DFT results

1. amorphous InGa3Zn2O8 capped with amorphous HfO2, O vacancy (charge +2; 5.8 Å into the amorphous HfO2 from the interface; nearest its centre are O at 2.1 Å, Hf at 2.2 Å and O at 2.4 Å) in a stack: PBEsol on HSE06 geometries (remark: atoms' shifts narrowly missed their lab check; one small model of the interface) initial-state O 1s binding-energy shift caused by the defect (mean over 2 atoms 2.7 Å from the defect's centre) 0.29 eV, initial-state Hf 4f binding-energy shift caused by the defect (one atom 2.8 Å from the defect's centre) 0.27 eV, initial-state O 1s binding-energy shift caused by the defect (one atom 2.8 Å from the defect's centre) 0.43 eV, initial-state O 1s binding-energy shift caused by the defect (mean over 2 atoms 3.1 Å from the defect's centre) 0.30 eV, initial-state O 1s binding-energy shift caused by the defect (one atom 3.2 Å from the defect's centre) 0.34 eV, initial-state O 1s binding-energy shift caused by the defect (one atom 3.7 Å from the defect's centre) 0.32 eV
2. SiO2 on 4H-SiC(11-20), O vacancy (charge +2; 4.0 Å into the amorphous SiO2 from the interface; nearest its centre are Si at 2.0 Å, O at 2.2 Å and O at 2.4 Å) in a stack: PBEsol on HSE06 geometries (remark: atoms' shifts narrowly missed their lab check; one small model of the interface) initial-state O 1s binding-energy shift caused by the defect (one atom 3.6 Å from the defect's centre) 0.94 eV, initial-state Si 2p binding-energy shift caused by the defect (one atom 3.6 Å from the defect's centre) 1.46 eV, initial-state Si 2p binding-energy shift caused by the defect (one atom 3.7 Å from the defect's centre, the lower in value of 2 sorts there) 0.73 eV, initial-state Si 2p binding-energy shift caused by the defect (one atom 3.7 Å from the defect's centre, the higher in value of 2 sorts there) 1.48 eV
3. SiO2 on (001)-oriented Si, Si dangling bond (backed by three O) with added NH2 (charge 0; 2.7 Å into the amorphous SiO2 from the interface; nearest its centre are N at 0.3 Å, H at 1.1 Å and H at 1.1 Å) in a stack: PBEsol on HSE06 geometries (remark: atoms' shifts narrowly missed their lab check; one small model of the interface) initial-state O 1s binding-energy shift caused by the defect (one atom 3.4 Å from the defect's centre) 0.08 eV, initial-state Si 2p binding-energy shift caused by the defect (one atom 3.7 Å from the defect's centre) 0.05 eV, initial-state O 1s binding-energy shift caused by the defect (one atom 3.8 Å from the defect's centre, the lower in value of 2 sorts there) -0.05 eV, initial-state O 1s binding-energy shift caused by the defect (one atom 3.8 Å from the defect's centre, the higher in value of 2 sorts there) 0.02 eV, initial-state Si 2p binding-energy shift caused by the defect (one atom 3.8 Å from the defect's centre) 0.04 eV, initial-state Si 2p binding-energy shift caused by the defect (mean over 2 atoms 4.1 Å from the defect's centre) 0.04 eV
4. amorphous InGaZnO4 capped with amorphous SiO2, O vacancy with added F (charge +1; 2.1 Å into the amorphous SiO2 from the interface; nearest its centre are F at 0.0 Å, Si at 1.6 Å and O at 2.6 Å) in a stack: PBEsol on HSE06 geometries (remark: atoms' shifts narrowly missed their lab check; one small model of the interface; includes a wider rearrangement of the stack; atoms move off their sites) initial-state O 1s binding-energy shift caused by the defect (one atom 3.2 Å from the defect's centre) 0.40 eV, initial-state Si 2p binding-energy shift caused by the defect (one atom 3.3 Å from the defect's centre, the lower in value of 2 sorts there) 0.17 eV, initial-state Si 2p binding-energy shift caused by the defect (one atom 3.3 Å from the defect's centre, the higher in value of 2 sorts there) 0.54 eV, initial-state O 1s binding-energy shift caused by the defect (one atom 3.4 Å from the defect's centre, the lower in value of 2 sorts there) 0.14 eV, initial-state O 1s binding-energy shift caused by the defect (one atom 3.4 Å from the defect's centre, the higher in value of 2 sorts there) 0.34 eV, initial-state O 1s binding-energy shift caused by the defect (one atom 3.6 Å from the defect's centre) 0.22 eV
5. amorphous Al2O3 on amorphous InGaZnO4, Ga vacancy with added 2 H (charge +1; 2.0 Å into the amorphous InGaZnO4 from the interface; nearest its centre are H at 1.4 Å, O at 1.5 Å and O at 1.6 Å) in a stack: PBEsol on HSE06 geometries (remark: atoms' shifts narrowly missed their lab check; one small model of the interface; includes a wider rearrangement of the stack; a lower structure may be missing) initial-state O 1s binding-energy shift caused by the defect (one atom 1.5 Å from the defect's centre) 0.98 eV, initial-state O 1s binding-energy shift caused by the defect (one atom 1.6 Å from the defect's centre) 0.81 eV, initial-state Ga 2p binding-energy shift caused by the defect (one atom 1.9 Å from the defect's centre) 0.35 eV, initial-state Zn 2p binding-energy shift caused by the defect (one atom 2.4 Å from the defect's centre) 0.12 eV, initial-state O 1s binding-energy shift caused by the defect (one atom 2.6 Å from the defect's centre) -0.16 eV, initial-state O 1s binding-energy shift caused by the defect (one atom 3.0 Å from the defect's centre) -0.46 eV
6. m-phase ZrO2(010) film between TiN(001) contacts with 5.5 added oxygen atoms per square nanometer, N vacancy (in the electrode's outer plane; nearest its centre are O at 0.1 Å, Ti at 2.1 Å and Ti at 2.1 Å) in a stack: PBEsol on r2SCAN geometries (remark: atoms' shifts narrowly missed their lab check; one small model of the interface; includes a wider rearrangement of the stack; atoms move off their sites) initial-state O 1s binding-energy shift caused by the defect (one atom 3.0 Å from the defect's centre) 0.02 eV, initial-state O 1s binding-energy shift caused by the defect (one atom 3.1 Å from the defect's centre) 0.18 eV, initial-state N 1s binding-energy shift caused by the defect (one atom 3.1 Å from the defect's centre, the lower in value of 2 sorts there) 0.06 eV, initial-state N 1s binding-energy shift caused by the defect (one atom 3.1 Å from the defect's centre, the higher in value of 2 sorts there) 0.18 eV
7. orthorhombic HfO2(100) slab supported on non-crystalline SiO2, interstitial O (charge 0; 1.3 Å into the amorphous SiO2 from the interface; nearest its centre are O at 0.0 Å, O at 1.4 Å and Si at 1.7 Å) in a stack: PBEsol on HSE06 geometries (remark: atoms' shifts narrowly missed their lab check; one small model of the interface) initial-state O 1s binding-energy shift caused by the defect (mean over 2 atoms 3.7 Å from the defect's centre) 0.01 eV, initial-state Si 2p binding-energy shift caused by the defect (one atom 3.8 Å from the defect's centre) 0.06 eV
8. TiN(001)/m-HfO2(010)/TiN(001) stack, O vacancy (4.2 Å into the monoclinic HfO2(010) from the electrode's outer plane; nearest its centre are O at 2.0 Å, Hf at 2.2 Å and O at 2.2 Å) in a stack: PBEsol on r2SCAN geometries (remark: atoms' shifts narrowly missed their lab check; one small model of the interface; the stack has a lower, rebuilt form; atoms move off their sites) initial-state O 1s binding-energy shift caused by the defect (one atom 2.0 Å from the defect's centre) 0.42 eV, initial-state Hf 4f binding-energy shift caused by the defect (one atom 2.2 Å from the defect's centre) -0.08 eV, initial-state O 1s binding-energy shift caused by the defect (one atom 2.2 Å from the defect's centre) 0.37 eV, initial-state Hf 4f binding-energy shift caused by the defect (one atom 2.4 Å from the defect's centre) -0.12 eV, initial-state O 1s binding-energy shift caused by the defect (one atom 2.5 Å from the defect's centre) -0.86 eV, initial-state O 1s binding-energy shift caused by the defect (one atom 2.7 Å from the defect's centre) 0.04 eV
9. Si(110)/SiO2/HfO2 stack, interstitial H (charge +1; 1.0 Å into the amorphous HfO2 from the SiO2/HfO2 interface nearest the channel's lower face; nearest its centre are H at 0.0 Å, O at 1.0 Å and O at 1.9 Å) in a stack: PBEsol on HSE06 geometries (remark: atoms' shifts narrowly missed their lab check; one small model of the interface) initial-state O 1s binding-energy shift caused by the defect (one atom 2.8 Å from the defect's centre) 0.37 eV, initial-state O 1s binding-energy shift caused by the defect (one atom 2.9 Å from the defect's centre) 0.36 eV, initial-state Si 2p binding-energy shift caused by the defect (one atom 2.9 Å from the defect's centre) 0.22 eV, initial-state Si 2p binding-energy shift caused by the defect (one atom 3.0 Å from the defect's centre) 0.42 eV, initial-state O 1s binding-energy shift caused by the defect (one atom 3.0 Å from the defect's centre, the lower in value of 2 sorts there) 0.28 eV, initial-state O 1s binding-energy shift caused by the defect (one atom 3.0 Å from the defect's centre, the higher in value of 2 sorts there) 0.34 eV
10. amorphous Al2O3 capped with amorphous HfO2, O vacancy (charge 0; 1.0 Å into the amorphous Al2O3 from the interface; nearest its centre are Al at 1.5 Å, Al at 1.7 Å and Hf at 2.0 Å) in a stack: PBEsol on HSE06 geometries (remark: atoms' shifts narrowly missed their lab check; one small model of the interface) initial-state O 1s binding-energy shift caused by the defect (one atom 3.4 Å from the defect's centre, the 3rd highest in value of 3 sorts there) -0.21 eV, initial-state O 1s binding-energy shift caused by the defect (one atom 3.4 Å from the defect's centre, the 2nd highest in value of 3 sorts there) -0.14 eV, initial-state O 1s binding-energy shift caused by the defect (one atom 3.4 Å from the defect's centre, the highest in value of 3 sorts there) -0.02 eV, initial-state Al 2p binding-energy shift caused by the defect (mean over 2 atoms 3.4 Å from the defect's centre) -0.11 eV